Formula	Symmetry	System	Theory	Remark	Result
zinc-blende GaAs	F-43m	N on As's site, neutral	r²SCAN	-	N self-force constant (same in all directions) 11.0 eV/Å²
cubic diamond (carbon)	-	substitutional nitrogen atom (NC), charge state q = 0, spin S = 1/2	GGA-PBEsol	from a small supercell, whose images affect the defect strongly	on-site force constant of N along the softest direction 26.8 eV/Å²; intermediate principal value of the onsite force-constant tensor Φii of the nitrogen atom 45.6 eV/Å²; on-site force constant of N along the stiffest direction 45.6 eV/Å²
bixbyite indium oxide	#206	nitrogen substituting for oxygen (NO), charge state +3, 2 unpaired electrons, off-center N	GGA-PBEsol	rough, as an atom is too loosely held to be harmonic	on-site force constant of N along the softest direction 2.6 eV/Å²; intermediate principal value of the onsite force-constant tensor Φii of the nitrogen atom 6.0 eV/Å²; on-site force constant of N along the stiffest direction 48.4 eV/Å²
diamond cubic silicon	-	substitutional nitrogen atom (NSi), charge state -1, N relaxed off-center	GGA-PBEsol	from a small supercell, whose images affect the defect strongly; sensitive to a small gap between the defect's levels	on-site force constant of N along the softest direction 2.5 eV/Å²; intermediate principal value of the onsite force-constant tensor Φii of the nitrogen atom 19.3 eV/Å²; on-site force constant of N along the stiffest direction 19.3 eV/Å²
beta-gallium oxide	-	nitrogen substituting for oxygen (NO), 3-fold O site with 2 tetrahedral Ga neighbors, q = -1	GGA-PBEsol	-	on-site force constant of N along the softest direction 3.7 eV/Å²; intermediate principal value of the onsite force-constant tensor Φii of the nitrogen atom 31.7 eV/Å²; on-site force constant of N along the stiffest direction 33.2 eV/Å²
cubic BAs	F-43m	N on As's site, charge -1, 1 unpaired electron, N relaxed off the site	r²SCAN	-	on-site force constant of N along the softest direction 9.6 eV/Å²; intermediate principal value of the onsite force-constant tensor Φii of the nitrogen atom 25.5 eV/Å²; on-site force constant of N along the stiffest direction 25.5 eV/Å²
zinc-blende GeSi	#216	interstitial nitrogen atom (N(i)), ordered host, defect in charge state -1	r²SCAN	-	on-site force constant of N along the softest direction 2.4 eV/Å²; intermediate principal value of the onsite force-constant tensor Φii of the nitrogen atom 12.6 eV/Å²; on-site force constant of N along the stiffest direction 38.8 eV/Å²
4H-silicon carbide	#186	nitrogen substituting for carbon (NC), 4H host, defect with net charge +1 on the hexagonal carbon lattice site	r²SCAN	-	on-site force constant of N along the softest direction 18.3 eV/Å²; intermediate principal value of the onsite force-constant tensor Φii of the nitrogen atom 18.4 eV/Å²; on-site force constant of N along the stiffest direction 18.4 eV/Å²
ZnInGaO4	R3m	N on O's site, ordered model, (3 Ga + 1 Zn)-coordinated O site, charge -1	GGA-PBEsol	its small supercell probably lowers the symmetry	on-site force constant of N along the softest direction 6.6 eV/Å²; intermediate principal value of the onsite force-constant tensor Φii of the nitrogen atom 25.5 eV/Å²; on-site force constant of N along the stiffest direction 25.6 eV/Å²
zinc-blende AlP	F-43m	N on P's site, neutral	r²SCAN	-	N self-force constant (same in all directions) 12.4 eV/Å²
wurtzite aluminum nitride	#186	-	HSE	-	on-site force constant of N along the softest direction 21.2 eV/Å²; intermediate principal value of the onsite force-constant tensor Φii of the nitrogen atom 22.4 eV/Å²; on-site force constant of N along the stiffest direction 22.4 eV/Å²